DFT results

Calculations on a thin (001)-oriented layer of barium copper selenide BaCuSe₂ (approximately 9 Å thick, indexed in the ordered unit cell, with S on the outermost Se sites) with HISS yield a work function of 5.3 eV.